Relaxed structures from a DFT study of the aqueous oxidation of the Si-Si bond of SiHF-Si on an edge of a ten-atom cage cut from silicon and capped with H, as on a (100) face (a cluster model of silicon) by H2O2 with HCl; 3 further explicit waters, its parts already together, one-step oxidation

They can include metastable forms and fragments. Learned potentials proposed many of the starting structures.

The reactants' complex (1 Cl, 1 F, 24 H, 5 O and 10 Si atoms, singlet), relaxed in B3LYP-D4 in a continuum of water:
41
pbc="F F F"
F 0.311 -2.028 -1.948
Si -1.237 -1.419 -2.05
Si -2.173 -1.484 0.098
Si -0.799 -0.244 1.542
Si -0.585 1.951 0.739
Si -2.718 2.933 0.681
Si -4.125 1.719 -0.754
Si -4.304 -0.499 -0.007
Si -3.218 1.719 -2.918
Si -1.071 0.767 -2.882
Si 0.324 1.969 -1.426
O 3.758 0.107 0.162
O 3.105 0.782 1.251
Cl 3.53 -1.213 3.608
O 5.861 -0.77 1.494
O 2.16 -3.237 1.743
O 2.569 -2.082 -0.433
H -1.922 -2.34 -2.993
H -2.274 -2.902 0.548
H -1.417 -0.218 2.897
H 0.53 -0.897 1.651
H 0.298 2.73 1.655
H -2.618 4.34 0.205
H -3.3 2.951 2.052
H -5.48 2.34 -0.785
H -5.177 -1.278 -0.928
H -4.911 -0.535 1.351
H -3.111 3.113 -3.429
H -4.095 0.951 -3.844
H -0.493 0.725 -4.255
H 1.681 1.362 -1.434
H 0.441 3.374 -1.904
H 4.656 -0.147 0.542
H 3.118 0.114 1.991
H 1.212 -3.254 1.956
H 6.507 -0.107 1.787
H 5.319 -0.97 2.292
H 2.352 -2.58 0.476
H 2.567 -2.625 2.414
H 2.996 -1.175 -0.21
H 1.734 -1.942 -0.932

The products' complex (1 Cl, 1 F, 24 H, 5 O and 10 Si atoms, singlet), relaxed in B3LYP-D4 in a continuum of water:
41
pbc="F F F"
F -3.951 -0.121 0.543
Si -2.423 0.449 0.437
Si -1.167 -0.749 2.009
Si 1.149 -0.401 1.876
Si 2.062 -1.189 -0.138
Si 1.644 -3.499 -0.222
Si -0.672 -3.884 -0.271
Si -1.634 -3.033 1.696
Si -1.581 -2.909 -2.205
Si -1.113 -0.606 -2.301
Si 1.205 -0.27 -2.121
O -1.931 0.169 -1.084
O 0.258 2.331 -0.028
Cl 2.462 4.507 2.695
O 2.726 2.95 0.045
O -0.399 3.517 2.122
O -0.927 3.28 -2.125
H -2.558 1.905 0.645
H -1.655 -0.341 3.359
H 1.754 -1.229 2.96
H 1.502 1.014 2.147
H 3.537 -0.959 -0.099
H 2.276 -4.086 -1.437
H 2.234 -4.167 0.972
H -0.932 -5.354 -0.312
H -3.108 -3.243 1.679
H -1.077 -3.79 2.852
H -3.053 -3.135 -2.255
H -0.968 -3.557 -3.398
H -1.61 -0.032 -3.581
H 1.815 -1.036 -3.246
H 1.581 1.158 -2.29
H -1.831 2.929 -2.187
H -0.659 2.874 2.8
H 1.268 2.538 -0.07
H 3.303 2.179 0.168
H 2.75 3.44 0.911
H -0.082 2.807 0.824
H 0.492 3.856 2.408
H -0.202 2.72 -0.848
H -0.485 2.968 -2.932
